Relaxed structures from a DFT study of interstitial H near the interface of SiO2 on Si(001)

They can include metastable forms and reference structures, such as a clean host or a free molecule. Learned potentials proposed many of the starting structures, and made any amorphous part.

A periodic cell (H7O86Si166, charge +1), relaxed in r2SCAN:
259
Lattice="12.1738 0 0 0 12.1738 0 -0.3008 0.1299 29.8115" pbc="T T T"
O 0.973 8.328 0.001
O 5.976 6.073 0.1
Si 9.365 11.251 0.108
O 3.812 1.391 0.211
Si 2.467 8.952 0.401
Si 2.262 0.926 0.534
O 10.421 10.086 0.474
Si 4.487 5.555 0.634
Si 11.735 7.677 0.627
Si 7.12 10.568 0.623
Si 5.292 1.925 0.692
Si 11.911 3.912 0.724
Si 7.465 6.62 0.664
Si 9.564 3.285 0.885
O 9.887 0.3 1.016
Si 2.326 10.985 1.676
Si 3.524 7.343 1.821
Si 6.118 0.083 1.916
Si 1.118 2.439 1.942
Si 7.208 8.592 1.926
Si 10.912 9.432 1.917
Si 8.419 4.968 2.028
Si 12.108 5.869 1.979
Si 4.825 3.74 2.066
Si 9.666 1.398 2.213
Si 4.177 11.565 3.138
Si 5.33 8.014 3.235
Si 0.518 10.421 3.157
Si 2.922 3.146 3.308
Si 1.77 6.644 3.254
Si 9.043 9.097 3.324
Si 7.807 0.693 3.426
Si 11.585 1.789 3.443
Si 6.648 4.289 3.403
Si 10.252 5.559 3.379
Si 1.128 8.554 4.536
Si 3.549 1.226 4.553
Si 5.997 6.184 4.635
Si 4.754 9.81 4.621
Si 10.879 3.684 4.687
Si 2.369 4.922 4.718
Si 8.444 10.966 4.661
Si -0.046 12.114 4.715
Si 7.209 2.487 4.781
Si 9.655 7.347 4.753
Si 1.782 0.615 6.008
Si 5.334 1.842 6.011
Si 0.524 4.311 6.04
Si 4.206 5.534 6.032
Si 11.525 7.977 6.011
Si 2.933 9.162 5.965
Si 6.595 10.376 6.002
Si 10.263 11.563 6.037
Si 9.068 3.077 6.073
Si 7.805 6.74 6.053
Si 5.989 0.031 7.368
Si 9.672 1.233 7.391
Si 1.145 2.46 7.36
Si 4.782 3.683 7.374
Si 8.431 4.908 7.408
Si -0.072 6.14 7.383
Si 3.571 7.36 7.37
Si 7.203 8.566 7.398
Si 10.879 9.763 7.408
Si 2.36 10.973 7.371
Si 7.824 0.645 8.726
Si 11.498 1.861 8.736
Si 2.961 3.083 8.728
Si 10.273 5.526 8.743
Si 1.754 6.732 8.736
Si 0.531 10.405 8.745
Si 4.174 11.586 8.734
Si 6.604 4.275 8.754
Si 5.39 7.943 8.761
Si 9.038 9.157 8.758
Si -0.073 0.06 10.114
Si 3.567 1.256 10.085
Si 7.24 2.463 10.111
Si 10.898 3.694 10.101
Si 2.374 4.904 10.099
Si 5.991 6.097 10.129
Si 9.62 7.313 10.116
Si 1.122 8.557 10.075
Si 4.796 9.782 10.099
Si 8.434 11.005 10.095
Si 5.399 1.845 11.44
Si 11.457 7.963 11.425
Si 2.947 9.172 11.412
Si 1.751 0.674 11.474
Si 9.069 3.106 11.468
Si 0.577 4.272 11.461
Si 4.169 5.485 11.511
Si 7.815 6.682 11.511
Si 6.612 10.402 11.46
Si 10.255 11.64 11.451
Si 9.682 1.304 12.83
Si 4.832 3.638 12.849
Si -0.101 6.103 12.754
Si 3.579 7.381 12.806
Si 7.188 8.553 12.789
Si 10.82 9.783 12.766
Si 2.338 10.977 12.767
Si 6.002 12.227 12.831
Si 1.175 2.483 12.901
Si 8.452 4.865 12.921
Si 1.625 6.992 14.04
Si 8.985 9.208 14.125
Si 0.486 10.379 14.074
Si 4.156 11.527 14.134
Si 7.832 0.752 14.17
Si 11.494 1.905 14.232
Si 10.35 5.521 14.208
Si 5.381 7.982 14.185
Si 3.091 2.917 14.262
Si 6.596 4.215 14.29
H 2.108 5.775 15.037
Si 9.709 7.413 15.443
Si 8.37 11.073 15.448
Si 5.99 6.155 15.488
Si -0.102 12.167 15.457
Si 1.021 8.629 15.58
Si 4.791 9.778 15.573
Si 3.612 1.047 15.655
Si 10.928 3.718 15.652
Si 7.161 2.388 15.768
Si 2.672 4.535 15.883
Si 7.946 6.594 16.674
Si 1.782 0.082 16.846
Si 2.85 9.342 16.832
Si 6.455 10.931 16.806
Si 10.268 11.443 16.751
Si 8.895 3.556 16.916
Si 11.221 8.469 16.902
Si 5.552 1.048 17.031
Si 0.656 4.252 17.022
O 8.296 5.068 17.15
Si 4.445 5.523 17.125
O 10.707 9.958 17.294
O 2.332 10.798 17.36
O 0.476 5.766 17.599
H 5.053 4.355 17.829
H 10.023 0.162 17.913
O 7.837 7.622 17.931
O 3.059 8.357 18.138
O 1.27 0.741 18.241
O 6.91 10.166 18.196
O 0.922 3.307 18.319
O 9.246 3.1 18.448
O 11.377 7.822 18.387
Si 4.158 7.291 18.697
Si 11.766 6.331 18.843
Si 7.035 8.683 18.844
O 10.441 5.428 18.966
O 5.529 8.106 18.975
Si 1.565 2.055 19.12
Si 4.596 1.355 19.228
O 3.182 2.205 19.237
Si 9.709 4.14 19.618
O 4.309 12.026 19.805
O 5.607 2.148 20.211
O 0.464 6.338 20.178
O 3.724 6.717 20.167
O 7.835 8.808 20.233
O 8.443 4.67 20.441
O 0.806 1.911 20.535
O 10.796 3.396 20.514
H 2.134 10.998 20.607
O 6.084 5.723 20.796
O 7.996 1.462 21.059
H 2.434 7.965 21.15
O 8.716 11.141 21.138
Si 3.464 11.385 21.067
O 10.585 0.86 21.157
Si 11.541 2.172 21.235
Si 4.725 6.35 21.42
Si 6.559 2.035 21.52
Si 7.295 4.937 21.528
Si 8.129 9.696 21.559
Si 9.099 0.439 21.66
Si 0.556 6.934 21.68
O 4.225 10.094 21.675
O 1.732 8.031 21.804
O 11.328 7.638 22.049
O 6.76 3.525 22.115
O 3.36 0.352 22.21
O 5.083 7.701 22.213
O 4.021 5.235 22.342
O 6.731 9.825 22.345
O 9.21 9.026 22.529
O 5.873 1.08 22.644
O 0.781 5.656 22.644
Si 5.243 9.261 22.606
O 11.769 2.636 22.762
O 7.788 5.857 22.765
Si 4.346 1.135 23.22
O 3.906 2.683 23.175
O 9.963 4.562 23.21
Si 10.41 8.228 23.229
O 9.006 0.554 23.272
Si 3.88 4.226 23.603
Si 10.989 3.509 23.883
Si 8.959 5.653 23.868
O 9.76 7.03 24.113
Si 1.074 5.3 24.188
O 11.307 9.144 24.223
O 4.971 9.43 24.2
O 2.454 4.492 24.3
O 11.281 0.237 24.462
Si 9.833 0.937 24.601
O 4.25 0.447 24.687
O 5.046 4.502 24.697
O 10.082 2.523 24.78
O -0.099 4.329 24.756
O 1.141 6.668 25.027
O 1.693 12 24.955
O 4.807 7.046 25.131
O 8.377 5.116 25.265
Si 5.432 8.502 25.454
O 7.06 8.489 25.595
Si 0.215 12.161 25.601
Si 11.182 9.38 25.833
Si 3.082 12.275 25.759
O 9.043 0.436 25.893
Si 4.945 5.618 25.869
O 9.585 9.43 26.078
O -0.244 10.753 26.298
Si 1.114 7.376 26.479
O 2.259 8.52 26.503
O 0.309 1.322 26.558
O 11.86 8.136 26.639
Si 8.073 9.26 26.609
O 2.906 1.395 26.728
Si 7.745 5.069 26.745
O 3.305 11.003 26.725
O 3.67 5.258 26.772
O 6.278 5.744 26.764
O 7.447 10.741 26.82
O 4.818 8.97 26.881
O 7.455 3.543 27.175
Si 8.264 12.087 27.184
Si 3.322 9.478 27.253
Si 1.552 1.929 27.451
O 1.745 3.55 27.614
O 1.374 6.207 27.591
O 7.255 1.026 27.762
Si 2.469 5.008 27.812
O 8.735 5.861 27.761
O 8.178 8.462 28.009
Si 7.278 2.511 28.397
O 9.32 11.73 28.357
Si 8.743 7.145 28.783
O 3.022 9.386 28.844
O 1.266 1.211 28.879
H -0.16 4.284 29.128
O 5.887 2.618 29.238
H 6.029 10.48 29.194
O 8.556 2.791 29.343
O 3.151 5.156 29.279
O 10.271 7.416 29.32

A periodic cell (H7O86Si166, net moment 1 μB), relaxed in r2SCAN:
259
Lattice="12.1738 0 0 0 12.1738 0 -0.3008 0.1299 29.8115" pbc="T T T"
O 0.972 8.328 0
O 5.974 6.071 0.099
Si 9.368 11.252 0.106
O 3.818 1.391 0.208
Si 2.467 8.948 0.406
Si 2.268 0.924 0.536
O 10.43 10.094 0.472
Si 4.487 5.553 0.641
Si 11.733 7.681 0.632
Si 7.123 10.569 0.624
Si 5.296 1.922 0.696
Si 11.916 3.913 0.725
Si 7.463 6.618 0.667
Si 9.568 3.287 0.889
O 9.884 0.309 1.007
Si 2.332 10.984 1.678
Si 3.525 7.342 1.827
Si 6.121 0.081 1.922
Si 1.123 2.438 1.942
Si 7.21 8.592 1.927
Si 10.915 9.439 1.92
Si 8.42 4.968 2.03
Si 12.109 5.871 1.979
Si 4.83 3.737 2.069
Si 9.669 1.398 2.214
Si 4.181 11.564 3.145
Si 5.333 8.015 3.239
Si 0.523 10.423 3.161
Si 2.926 3.143 3.31
Si 1.77 6.644 3.258
Si 9.046 9.102 3.324
Si 7.811 0.695 3.43
Si 11.589 1.788 3.443
Si 6.65 4.289 3.408
Si 10.254 5.561 3.38
Si 1.132 8.555 4.54
Si 3.551 1.225 4.561
Si 5.999 6.185 4.639
Si 4.758 9.81 4.628
Si 10.882 3.685 4.687
Si 2.373 4.92 4.718
Si 8.447 10.969 4.666
Si -0.041 12.117 4.718
Si 7.209 2.488 4.786
Si 9.66 7.353 4.751
Si 1.784 0.616 6.017
Si 5.335 1.843 6.019
Si 0.528 4.31 6.039
Si 4.207 5.535 6.037
Si 11.528 7.979 6.014
Si 2.935 9.162 5.972
Si 6.6 10.378 6.01
Si 10.268 11.566 6.041
Si 9.07 3.082 6.073
Si 7.809 6.749 6.051
Si 9.674 1.239 7.392
Si 1.145 2.463 7.368
Si 4.78 3.685 7.382
Si 8.437 4.918 7.402
Si -0.062 6.14 7.38
Si 3.571 7.36 7.377
Si 7.21 8.569 7.405
Si 10.884 9.766 7.412
Si 2.36 10.973 7.379
Si 5.989 12.204 7.379
Si 7.829 0.652 8.729
Si 11.494 1.866 8.743
Si 2.957 3.088 8.742
Si 6.609 4.291 8.747
Si 10.284 5.527 8.734
Si 1.756 6.733 8.745
Si 4.173 11.583 8.746
Si 5.393 7.948 8.764
Si 9.048 9.156 8.765
Si 0.532 10.403 8.756
Si -0.078 0.062 10.116
Si 3.564 1.256 10.091
Si 7.247 2.484 10.099
Si 10.899 3.703 10.107
Si 2.37 4.909 10.116
Si 5.991 6.105 10.13
Si 9.656 7.31 10.112
Si 1.124 8.556 10.091
Si 4.788 9.776 10.111
Si 8.438 11.009 10.095
Si 5.406 1.875 11.419
Si 2.949 9.148 11.437
Si 1.741 0.67 11.479
Si 9.067 3.113 11.473
Si 0.564 4.285 11.482
Si 4.167 5.51 11.523
Si 7.843 6.679 11.479
Si 11.479 7.934 11.457
Si 6.612 10.41 11.453
Si 10.258 11.632 11.461
Si 7.225 8.552 12.746
Si 6.002 0.078 12.8
Si 9.683 1.304 12.829
Si 4.803 3.647 12.841
Si -0.049 6.112 12.817
Si 10.831 9.769 12.776
Si 2.319 10.965 12.762
Si 1.184 2.486 12.9
Si 8.439 4.878 12.921
Si 3.524 7.365 12.86
Si 5.425 7.963 14.101
Si 8.983 9.216 14.13
Si 0.497 10.326 14.099
Si 4.139 11.611 14.077
Si 7.823 0.762 14.16
Si 11.501 1.898 14.23
Si 10.338 5.524 14.204
Si 3.055 3.012 14.29
Si 6.56 4.242 14.281
Si 1.727 6.693 14.259
Si 5.133 9.935 15.286
Si 8.416 11.105 15.449
Si -0.057 12.149 15.442
Si 5.929 6.173 15.501
Si 9.642 7.401 15.457
Si 3.613 1.103 15.633
Si 10.906 3.715 15.644
Si 2.481 4.882 15.605
Si 0.924 8.51 15.556
Si 7.143 2.412 15.74
H 3.915 9.021 16.284
Si 7.875 6.581 16.68
Si 10.322 11.453 16.737
Si 6.519 10.985 16.802
Si 1.835 12.235 16.806
Si 8.872 3.558 16.892
Si 0.667 4.297 16.931
Si 11.157 8.445 16.905
Si 5.555 1.066 17.003
Si 4.245 5.612 17.031
Si 2.565 9.183 17.015
O 8.268 5.064 17.154
O 10.707 9.957 17.299
O 2.419 10.769 17.289
O 0.423 5.749 17.632
H 4.753 4.404 17.753
H 10.077 0.175 17.9
O 7.731 7.586 17.958
O 1.338 0.689 18.227
O 1.024 3.277 18.16
O 6.86 10.155 18.188
O 9.214 3.09 18.427
O 11.326 7.816 18.403
O 2.825 8.356 18.409
Si 4.037 7.291 18.732
Si 6.932 8.673 18.838
Si 11.713 6.323 18.855
Si 1.597 2.052 19.043
O 10.377 5.441 18.991
O 5.402 8.145 18.964
Si 4.618 1.352 19.209
O 3.205 2.196 19.247
Si 9.67 4.124 19.599
O 4.341 12.024 19.807
O 5.629 2.139 20.205
O 0.423 6.318 20.188
O 3.703 6.644 20.199
O 7.73 8.798 20.236
O 0.789 1.94 20.443
O 10.766 3.38 20.484
O 8.412 4.62 20.454
H 2.151 10.997 20.583
O 6.081 5.709 20.812
O 10.593 0.838 21.137
O 8.009 1.458 21.076
H 2.401 7.983 21.127
O 8.698 11.122 21.113
Si 3.479 11.385 21.051
Si 11.54 2.164 21.179
Si 4.722 6.329 21.436
Si 6.562 2.018 21.521
Si 7.28 4.91 21.542
Si 8.097 9.682 21.543
Si 9.108 0.413 21.643
Si 0.549 6.914 21.68
O 4.225 10.092 21.677
O 1.709 8.031 21.793
O 6.742 3.502 22.142
O 11.322 7.598 22.079
O 3.358 0.342 22.207
O 5.078 7.695 22.21
O 4.046 5.221 22.388
O 6.729 9.826 22.382
O 9.2 9.001 22.484
O 5.875 1.054 22.638
O 0.818 5.638 22.641
Si 5.236 9.254 22.609
O 11.777 2.631 22.71
O 7.78 5.83 22.778
Si 4.351 1.112 23.218
O 3.914 2.661 23.201
O 9.983 4.577 23.201
Si 10.387 8.219 23.224
O 9.025 0.495 23.259
Si 3.896 4.202 23.633
Si 11.002 3.495 23.84
Si 8.961 5.642 23.871
O 9.728 7.037 24.125
Si 1.089 5.277 24.185
O 11.278 9.148 24.215
O 4.951 9.414 24.204
O 2.47 4.475 24.328
O 11.3 0.23 24.455
Si 9.844 0.916 24.58
O 4.26 0.418 24.685
O 10.081 2.507 24.725
O -0.084 4.292 24.732
O 5.058 4.47 24.736
O 1.134 6.646 25.027
O 1.702 11.982 24.957
O 4.819 7.026 25.127
O 8.393 5.094 25.271
Si 5.429 8.488 25.451
O 7.056 8.491 25.591
Si 0.224 12.15 25.599
Si 11.176 9.373 25.826
Si 3.092 12.257 25.758
O 9.06 0.434 25.885
Si 4.958 5.608 25.885
O 9.583 9.426 26.089
O -0.243 10.743 26.293
Si 1.111 7.362 26.474
O 2.257 8.506 26.499
O 0.32 1.312 26.556
O 11.858 8.126 26.624
Si 8.068 9.258 26.61
O 2.917 1.381 26.723
Si 7.759 5.066 26.75
O 3.31 10.986 26.728
O 3.682 5.266 26.794
O 6.295 5.75 26.77
O 7.45 10.744 26.813
O 4.815 8.947 26.882
O 7.458 3.544 27.182
Si 8.275 12.087 27.176
Si 3.321 9.46 27.254
Si 1.565 1.919 27.449
O 1.759 3.54 27.608
O 1.372 6.196 27.59
O 7.268 1.028 27.752
Si 2.472 5.003 27.82
O 8.749 5.862 27.762
O 8.166 8.458 28.009
Si 7.286 2.507 28.401
O 9.326 11.726 28.351
Si 8.741 7.146 28.787
O 3.021 9.37 28.843
O 1.276 1.203 28.876
H -0.158 4.283 29.127
O 5.893 2.608 29.237
H 6.034 10.485 29.192
O 8.563 2.788 29.345
O 3.143 5.152 29.29
O 10.269 7.427 29.32

A periodic cell (H7O86Si166, charge +1), relaxed in r2SCAN:
259
Lattice="12.1738 0 0 0 12.1738 0 -0.3008 0.1299 29.8115" pbc="T T T"
O 0.971 8.325 -0.001
O 5.973 6.068 0.099
Si 9.365 11.247 0.104
O 3.814 1.386 0.209
Si 2.465 8.947 0.403
Si 2.264 0.921 0.533
O 10.422 10.084 0.471
Si 4.485 5.551 0.635
Si 11.733 7.675 0.627
Si 7.119 10.564 0.62
Si 5.293 1.919 0.692
Si 11.912 3.908 0.722
Si 7.463 6.615 0.663
Si 9.565 3.281 0.883
O 9.885 0.298 1.011
Si 2.327 10.981 1.675
Si 3.523 7.339 1.822
Si 6.118 0.077 1.917
Si 1.119 2.434 1.94
Si 7.207 8.587 1.924
Si 10.911 9.43 1.916
Si 8.418 4.963 2.026
Si 12.107 5.865 1.976
Si 4.826 3.734 2.064
Si 9.666 1.393 2.211
Si 4.177 11.559 3.139
Si 5.33 8.009 3.235
Si 0.518 10.418 3.156
Si 2.923 3.139 3.306
Si 1.768 6.639 3.253
Si 9.042 9.094 3.322
Si 7.807 0.689 3.426
Si 11.586 1.784 3.441
Si 6.648 4.284 3.403
Si 10.251 5.555 3.377
Si 1.128 8.55 4.533
Si 3.548 1.22 4.554
Si 5.997 6.179 4.634
Si 4.756 9.805 4.622
Si 10.88 3.68 4.684
Si 2.369 4.916 4.714
Si 9.656 7.344 4.75
Si 8.445 10.963 4.661
Si -0.045 12.111 4.714
Si 7.208 2.482 4.781
Si 1.782 0.611 6.01
Si 5.333 1.836 6.012
Si 0.526 4.305 6.036
Si 4.205 5.529 6.031
Si 7.805 6.737 6.05
Si 11.526 7.973 6.008
Si 2.932 9.157 5.964
Si 6.598 10.371 6.004
Si 10.264 11.56 6.037
Si 9.068 3.075 6.069
Si 9.673 1.233 7.388
Si 1.144 2.456 7.361
Si 4.777 3.677 7.374
Si 8.433 4.906 7.404
Si -0.067 6.136 7.376
Si 3.569 7.355 7.369
Si 7.209 8.561 7.399
Si 10.882 9.758 7.406
Si 2.359 10.967 7.371
Si 5.988 12.198 7.371
Si 7.826 0.645 8.723
Si 11.495 1.862 8.737
Si 2.956 3.081 8.733
Si 6.602 4.275 8.747
Si 10.28 5.521 8.733
Si 1.755 6.727 8.738
Si 0.531 10.397 8.748
Si 4.172 11.578 8.737
Si 5.391 7.94 8.756
Si 9.047 9.147 8.76
Si -0.077 0.055 10.108
Si 3.559 1.248 10.085
Si 7.239 2.465 10.104
Si 10.899 3.698 10.101
Si 2.369 4.902 10.107
Si 5.987 6.095 10.122
Si 9.652 7.304 10.115
Si 1.121 8.55 10.08
Si 4.787 9.769 10.102
Si 8.441 11.003 10.086
Si 5.391 1.859 11.43
Si 2.949 9.139 11.425
Si 6.614 10.402 11.441
Si 1.739 0.669 11.475
Si 9.064 3.111 11.463
Si 0.566 4.281 11.474
Si 4.168 5.494 11.512
Si 7.835 6.666 11.478
Si 11.482 7.929 11.452
Si 10.258 11.632 11.452
Si 7.23 8.548 12.737
Si 2.321 10.957 12.749
Si 6.014 0.065 12.805
Si 9.685 1.306 12.817
Si 4.805 3.641 12.848
Si -0.042 6.108 12.813
Si 3.526 7.355 12.84
Si 10.832 9.769 12.763
Si 1.182 2.486 12.896
Si 8.444 4.87 12.92
Si 5.425 7.933 14.093
Si 8.991 9.204 14.119
Si 0.494 10.345 14.09
Si 4.123 11.604 14.089
Si 7.83 0.771 14.156
Si 11.492 1.914 14.221
Si 10.348 5.517 14.199
Si 3.049 3.013 14.288
Si 6.57 4.232 14.283
Si 1.744 6.677 14.251
Si 5.043 9.868 15.343
Si 9.665 7.397 15.449
Si 8.4 11.094 15.422
Si -0.097 12.164 15.432
Si 5.956 6.164 15.507
Si 0.938 8.508 15.527
Si 3.604 1.108 15.642
Si 2.49 4.878 15.616
Si 10.913 3.72 15.653
Si 7.151 2.405 15.754
H 3.934 9.193 16.273
Si 7.904 6.586 16.688
Si 10.289 11.451 16.743
Si 1.782 0.121 16.811
Si 6.507 10.991 16.81
Si 8.883 3.558 16.907
Si 0.669 4.322 16.948
Si 11.167 8.448 16.912
Si 5.545 1.074 17.024
Si 4.269 5.596 17.031
Si 2.497 9.258 17.021
O 8.273 5.064 17.158
O 10.713 9.962 17.282
O 2.35 10.82 17.327
O 0.415 5.788 17.614
H 4.781 4.389 17.746
H 10.03 0.165 17.906
O 7.778 7.607 17.953
O 1.28 0.757 18.217
O 1.03 3.341 18.203
O 6.886 10.165 18.178
O 2.905 8.379 18.314
O 9.23 3.095 18.438
O 11.331 7.836 18.413
Si 4.082 7.287 18.713
Si 6.97 8.682 18.84
Si 11.716 6.337 18.862
O 5.44 8.149 18.927
O 10.382 5.451 18.986
Si 1.584 2.093 19.067
Si 4.605 1.351 19.23
O 3.197 2.2 19.243
Si 9.677 4.138 19.611
O 4.321 12.018 19.803
O 5.622 2.138 20.21
O 0.434 6.331 20.185
O 3.716 6.686 20.185
O 7.749 8.816 20.238
O 8.409 4.639 20.444
O 0.792 1.965 20.468
O 10.776 3.405 20.499
H 2.138 11.001 20.599
O 6.079 5.723 20.802
O 10.591 0.86 21.134
O 8.005 1.469 21.071
O 8.705 11.138 21.118
Si 3.468 11.387 21.065
Si 11.537 2.183 21.201
H 2.426 7.965 21.165
Si 4.724 6.344 21.436
Si 6.562 2.027 21.528
Si 7.279 4.925 21.539
Si 9.108 0.432 21.648
Si 8.103 9.701 21.555
Si 0.544 6.928 21.685
O 4.219 10.094 21.68
O 1.703 8.047 21.793
O 6.738 3.517 22.132
O 11.315 7.617 22.064
O 3.36 0.355 22.206
O 5.083 7.707 22.209
O 4.032 5.235 22.369
O 6.724 9.843 22.372
O 9.197 9.014 22.497
O 5.875 1.065 22.644
O 0.803 5.651 22.641
Si 5.237 9.266 22.616
O 11.771 2.64 22.731
O 7.78 5.845 22.771
Si 4.35 1.127 23.223
O 3.914 2.676 23.184
O 9.97 4.574 23.204
Si 10.389 8.227 23.227
O 9.023 0.522 23.261
Si 3.888 4.215 23.621
Si 10.993 3.506 23.86
Si 8.955 5.649 23.871
O 9.733 7.039 24.119
Si 1.081 5.29 24.187
O 11.285 9.15 24.215
O 4.956 9.424 24.207
O 2.46 4.482 24.313
O 11.295 0.236 24.454
Si 9.842 0.925 24.59
O 4.254 0.433 24.686
O 10.081 2.516 24.748
O -0.094 4.314 24.741
O 5.053 4.487 24.717
O 1.14 6.659 25.025
O 1.7 11.988 24.957
O 4.812 7.036 25.127
O 8.38 5.104 25.267
Si 5.429 8.493 25.457
O 7.056 8.489 25.591
Si 0.221 12.155 25.599
Si 11.176 9.377 25.828
Si 3.088 12.265 25.761
O 9.053 0.432 25.885
Si 4.95 5.614 25.879
O 9.582 9.427 26.082
O -0.246 10.749 26.293
Si 1.112 7.37 26.475
O 2.257 8.514 26.501
O 0.315 1.317 26.554
O 11.858 8.131 26.627
Si 8.069 9.258 26.608
O 2.912 1.388 26.726
Si 7.749 5.066 26.747
O 3.312 10.994 26.727
O 3.674 5.262 26.782
O 6.285 5.749 26.768
O 7.447 10.741 26.814
O 4.816 8.954 26.886
O 7.452 3.543 27.177
Si 8.27 12.085 27.177
Si 3.321 9.468 27.255
Si 1.558 1.924 27.449
O 1.75 3.545 27.609
O 1.371 6.202 27.588
O 7.262 1.025 27.752
Si 2.467 5.005 27.815
O 8.742 5.859 27.76
O 8.17 8.458 28.008
Si 7.28 2.506 28.396
O 9.322 11.725 28.351
Si 8.741 7.144 28.782
O 3.02 9.377 28.845
O 1.269 1.207 28.876
H -0.159 4.278 29.125
O 5.889 2.608 29.236
H 6.028 10.477 29.191
O 8.559 2.786 29.341
O 3.144 5.153 29.283
O 10.269 7.418 29.318
